Simulation summary

RhCl(CO)₂(ads) → RhCl(CO)(ads) + CO(ads) on B-covered Rh(211), initial B coverage 10.3 atoms nm⁻², slab cell with a surface area of 1.07 nm²
functional: r2SCAN+rVV10//rev-vdW-DF2
remark: the same calculation in rev-vdW-DF2 missed its lab check on clean surfaces' barriers; it may split as it lands; the slab's lower magnetic state isn't used
activation barrier relative to the adsorbed reactant: 0.18 eV

the reaction SiH3N(CH3)2* → N(CH3)2* + SiH3* on Si-terminated Mo3Si(110) precovered with 3.7 PF3 per nm², 1.35 nm² cell
functional: r2SCAN+rVV10//rev-vdW-DF2
remark: the same calculation in rev-vdW-DF2 missed its lab check on clean surfaces' barriers; the layer rearranges into a higher form than its reference, and a lower one may exist
activation barrier relative to the adsorbed reactant: 1.56 eV

surface reaction Si₂H₆_ads → SiH₃SiH₂_ads + H_ads on Mo(321) with 7.2 × 10¹⁴ cm⁻² of preadsorbed Cl, slab cell with a surface area of 1.11 nm²
functional: r2SCAN+rVV10//rev-vdW-DF2
remark: the same calculation in rev-vdW-DF2 missed its lab check on clean surfaces' barriers; the layer rearranges into a higher form than its reference, and a lower one may exist; an adsorbed state may be short-lived; it may split as it lands
activation barrier relative to the adsorbed reactant: 0.14 eV

the reaction Ir(acac)3* → Ir(CH3C(O)CC(CH3)O)(acac)2* + H* on Ir(211) precovered with 5.5 NH per nm², 1.82 nm² cell, acac: acetylacetonate
functional: optB88-vdW//rev-vdW-DF2
remark: the same calculation in rev-vdW-DF2 missed its lab check on clean surfaces' barriers; the layer rearranges into a higher form than its reference, and a lower one may exist; the search may have missed a lower arrangement of the layer
activation barrier relative to the adsorbed reactant: 0.95 eV
ΔΔE_TS (covered − clean, each vs. gas phase): 2.07 eV

reaction Al(CH3)2(Cp)* → Al(CH3)2* + (Cp)* on Al/Cu-terminated θ-CuAl2(101)
functional: r2SCAN+rVV10//rev-vdW-DF2
remark: the same calculation in rev-vdW-DF2 missed its lab check
activation barrier relative to the adsorbed reactant: 0.34 eV
transition-state energy relative to the gas-phase reactant: -1.11 eV

dissociation of adsorbed Hf(NH₃)Br into adsorbed Hf(NH₃) and Br on the Hf/N-terminated HfN(100) surface
functional: RPBE//rev-vdW-DF2
activation barrier relative to the adsorbed reactant: 0.51 eV

reaction Mo((CH3)3CN)2(N(CH3)2)2* → Mo((CH3)3CN)2(CH3NCH2)(N(CH3)2)* + H* on Mo/Si-terminated tetragonal MoSi2(110)
functional: optB88-vdW//rev-vdW-DF2
remark: the same calculation in rev-vdW-DF2 missed its lab check
activation barrier relative to the adsorbed reactant: 0.38 eV
transition-state energy relative to the gas-phase reactant: -2.90 eV

*HCOOH → *HCOO + *H over Pt(111)
functional: RPBE//rev-vdW-DF2
activation barrier relative to the adsorbed reactant: 0.61 eV
transition-state energy relative to the gas-phase reactant: 0.65 eV